crystal; symmetry; functional; result
NaFeCmWO6; P21; r2SCAN+U; "electron density of states mass 6.7 m_e; effective density of conduction states at 300 K 4.3e+20 per cm³; distance to the next conduction band of its spin 0.01 eV; hole density of states mass 16 m_e; effective density of valence states at 300 K 1.6e+21 per cm³; distance to the next valence band of its spin 0.00 eV"
Mg2 N1 Sb1; #194; r2SCAN; "shear modulus 39.0 GPa; Young's modulus 101 GPa; Poisson ratio 0.29; density 4.59 g/cm³; hydrostatic bulk modulus 78.1 GPa; universal anisotropy index 4.0"
Cu1 Pd1 Ta3; #107; r2SCAN; "nearest neighbours (Pd–Cu) 2.69 Å; nearest neighbours (Ta–Cu) 2.71 Å; nearest neighbours (Ta–Pd) 2.76 Å; nearest neighbours (Ta–Ta) 2.81 Å"
FrNiPS4; I4/mcm; r2SCAN+rVV10; "mean Bader charge (Fr) 0.86 e; mean Bader charge (Ni) 0.59 e; mean Bader charge (P) 1.56 e; mean Bader charge (S) -0.75 e"